compound & method & remark & result \\
\hline
P4/nmm LaOF(001) on Fm-3m ZrN(100) & r2SCAN+rVV10 & an idealized interface; this method failed its lab check & inverse interfacial capacitance density in the optical limit -2.2 m²/F; interface contribution to EOT (frozen ions) -0.7 Å \\
NiSb2 on H-terminated diamond(110) & r2SCAN & - & interfacial energy -0.24 J/m^2 \\
Pt(001) on InTaO4(010) (wolframite structure) & r2SCAN+rVV10 with HSE06 band edges & - & n-type Schottky barrier height 2.22 eV \\
VCoSi on 6H-SiC(0001) & r2SCAN & - & interfacial energy 2.58 J/m^2 \\
largely disordered AlCa/amorphous ZrO$_2$ gate stack, interfacial oxygen 2 nm⁻² & r2SCAN with HSE06 band edges & a learned potential made the glass; doubtful & p-type Schottky barrier height 4.464 eV \\
VZn$_3$ deposited on Si (100) & r2SCAN with HSE06 band edges & this method failed its lab check & n-type Schottky barrier height 0.28 eV; p-type Schottky barrier height 0.84 eV \\
Ni$_3$Ge deposited on ZnO (0001) & r2SCAN with HSE06 band edges & this method failed its lab check & n-type Schottky barrier height 0.01 eV; p-type Schottky barrier height 2.49 eV \\
Fe (110) bonded to Si-terminated La$_2$SiO$_5$ (010) (X1 oxyorthosilicate structure) & r2SCAN+rVV10 & - & interfacial separation 1.75 Å \\
Ti$_3$Au deposited on InP (100) & r2SCAN & - & interfacial energy -0.73 J/m^2 \\
F-43m ZnS (110)/F-43m BeSe (110) & r2SCAN+rVV10 with dielectric-dependent hybrid r2SCAN band edges & - & VBO (ZnS relative to BeSe) -0.56 eV \\
ScCo deposited on ZnO (000-1) & r2SCAN with HSE06 band edges & this method failed its lab check & n-type Schottky barrier height 0.14 eV; p-type Schottky barrier height 2.36 eV \\
Ru$_2$B$_3$ deposited on AlGaN$_2$ (000-1) & r2SCAN with HSE06 band edges & this method failed its lab check & n-type Schottky barrier height 1.66 eV; p-type Schottky barrier height 2.52 eV \\